Calculated properties

- Sc2GeSb2Te7 (P-3m1), +2% biaxial strain in the (0001) plane: r²SCAN+rVV10 strain normal to the (0001) plane -1.546 %
- InGa3P3Sb (R3m), +1% biaxial strain in the (0001) plane: r2SCAN strain normal to the (0001) plane -0.446 %
- rhombohedral BaIrNiCu (No. 160), -0.8% (0001) biaxial strain: r2SCAN strain normal to the (0001) plane 0.309 %
- trigonal Co2AlSi2 (No. 164), +3% (0001) biaxial strain: r2SCAN strain normal to the (0001) plane -1.303 %